Simulation summary

DFT (PBEsol) predicts that the band of the O-O stretch of OH bonded to Hf and O (one mode per cell) at the reacting site after the step O-HfCl3* + H2O2 → O-HfCl2(OOH)* + HCl (earlier: HfCl4 binds at O-H and loses Cl as HCl) on low-cristobalite SiO$_{2}$(101) (single-silanol coverage: 4.9 nm⁻²) (in-plane cell area of 1.6 nm²) (remark: not checked against measurements; the product may have lower forms; rough, from few k-points) has an in-plane IR intensity per cell (x + y) of 180 km/mol.